Computed values

| formula | system | theory | remark | result |
|---|---|---|---|---|
| gallium zinc oxide (amorphous, 1 Ga per 2 Zn) | O atom (bonded to 1 Ga and 2 Zn; 2.47 Å from the defect) at an O vacancy holding one H (charge -1; as H on metal; the missing O was bonded to 1 Ga and 3 Zn; nearest metals Zn at 1.7 Å, Ga at 1.9 Å, Zn at 1.9 Å, Zn at 2.0 Å and Zn at 3.5 Å) | HSE06 on r²SCAN geometries | such values missed their lab check; a learned potential made the glass; it may ionize in a larger cell; metals trap two of the electrons, and in HSE06 such forms are almost never as stable as charge +1 | electric quadrupole coupling constant C_Q of the O-17 nucleus 4.73 MHz |
| gallium zinc oxide (amorphous, 5 Ga per 1 Zn) | O atom (bonded to 3 Ga; 3.87 Å from the defect) at an O vacancy with one H 4.0 Å away (charge +1; as H on metal; the missing O was bonded to 3 Ga; the metals nearest to the vacant site are Ga at 1.7 Å, Ga at 2.1 Å, Ga at 2.4 Å, Ga at 3.0 Å and Ga at 3.4 Å) | HSE06 on r²SCAN geometries | such values missed their lab check; a learned potential made the glass; includes a lasting rearrangement of the glass | electric quadrupole coupling constant C_Q of the O-17 nucleus 5.04 MHz |
| indium zinc oxide (amorphous, 5 In per 1 Zn) | O atom (bonded to 4 In; 3.45 Å from the defect) at an O vacancy holding one H (charge +1; as H on metal; the missing O was bonded to 3 In; nearest metals In at 1.9 Å, In at 2.0 Å, In at 2.1 Å, Zn at 3.5 Å and In at 3.5 Å) | DFT (r2SCAN) | such values missed their lab check; a learned potential made the glass | electric quadrupole coupling constant C_Q of the O-17 nucleus 3.25 MHz; electric field gradient asymmetry parameter 0.47 |
| the aqueous cleavage of the Ge-Ge bond of GeH-Ge at a corner of a ten-atom cage cut from germanium and capped with H, as on a (111) face (a cluster model of germanium) by HF | 3 further explicit waters, etchant at 1 mol/L, dissociative path | r²SCAN-D4/SMD//B3LYP-D4 | this method missed its lab check; ωB97M-V's barriers for Ge and SiGe are far above those from measured etch rates | Gibbs free energy barrier at 25 °C (largest rise from the reactants or any preceding minimum) 169.1 kJ/mol; log10 k (Eyring, per bond, k in s⁻¹, 25 °C, 1 M etchant) -16.8 |
| A-La2O3 | germanium-on-lanthanum substitution neighboring an yttrium-on-lanthanum substitution, charge 0, spin 1/2, about Cs symmetry, nucleus: Y with 7 O at 2.24 to 2.55 Å, part of the defect, 3.41 Å from the atom with the most spin | DD-PBE0 on HSE06 geometries | this charge is never the stable one | site spin magnetisation (Voronoi-cell integration) 0.004 electrons |
| solid Fe(C5H3BrI)(C5H5) (C5H3BrI has SMILES Brc1c[cH-]cc1I) | molecular crystal, space group P212121, 4 formula units per primitive cell | r²SCAN+rVV10//rev-vdW-DF2 | the same calculation in rev-vdW-DF2 missed its lab check on differences between like compounds; melting and decomposition are ignored | log10 vapour pressure (Pa) at 25 °C -1.3; log10 vapour pressure (Pa) at 50 °C 0.0; log10 vapour pressure (Pa) at 100 °C 2.1; log10 vapour pressure (Pa) at 150 °C 3.7; T_subl at p_sat = 1 Torr 373 K |
| an extra Be atom in fluorosilicate glass (SiOF) with 7% F | Fermi level at mid-gap | DD-PBE0 on r²SCAN geometries | not checked against measurements; the glass is a bond-switching model; no lower charge was tried | thermodynamically stable charge state 2 e |
| Ga2O3 in the amorphous phase | O atom (neighbours Ga at 1.81 Å (which has 4 O), Ga at 1.94 Å (6 O), Ga at 2.00 Å (6 O)), defect-free, quenched sample 5, 1 eV broadening, energy scale calibrated to ZnO's measured peak | r²SCAN with a full core hole | not checked against measurements; a learned potential made the glass | σ_peak (O K-edge absorption, 1st of 3 peaks) 0.89 Mb; σ_abs at O K-edge peak 2 of 3 1.12 Mb; oxygen K-edge X-ray absorption cross section at peak 3 of 3 0.44 Mb |